Computed values

| Compound | System | Theory | Remark | Result |
|---|---|---|---|---|
| amorphous mixed oxide of indium, gallium and zinc in the atomic proportions 3:1:1 | In atom (neighbours O at 2.05, 2.12, 2.14, 2.17, 2.23 and 2.63 Å; nearest metal In at 3.13 Å; 2.89 Å from the defect) at interstitial H (charge +1; as a hydroxyl; nearest metals In at 2.3 Å, In at 2.6 Å, In at 2.7 Å, In at 2.9 Å and In at 3.3 Å) | r2SCAN ΔSCF | not checked against measurements; a learned potential made the glass; includes a lasting rearrangement of the glass; without the cell's charged background, about 0.2 eV higher per unit of positive charge | core-level In 3d binding-energy shift (relative to its element's mean in the defect-free film) -0.37 eV |
| the gas-phase dissociative electron attachment e⁻ + Co(iPr-amd)2 → Co(iPr-amd)⁻ + iPr-amd | iPr-amd: N,N'-diisopropylacetamidinato | ωB97M-V//ωB97X-D3(BJ) | not checked against measurements; a ground state's spin is unsure | thermochemical threshold energy at 0 K 3.85 eV |
| initially bare Rh(100), after adsorbing 20.9 H per nm² | reaction H(g) → H(surface), 1.15 nm² cell | RPBE//r2SCAN+rVV10 | r2SCAN+rVV10 missed its lab check; r2SCAN+rVV10's magnetism here may be an artefact | mean reaction energy (from zero up to this coverage) -2.55 eV |
| short-circuited Ir(001)/PbTiO3(001)/Ir(001) capacitor with a tetragonal P4mm film | 16 cation planes, TiO2/PbO terminated (bottom/top), fcc Ir electrodes strained to the film, abrupt monodomain model, P pointing toward the top interface | LDA on r2SCAN+rVV10 geometries | the same calculation in HSE06 missed its lab check | electron barrier (interface that the polarization points away from) 0.48 eV; electron barrier (interface that the polarization points toward) 0.72 eV; hole barrier (interface that the polarization points away from) 1.18 eV; hole barrier (interface that the polarization points toward) 0.94 eV |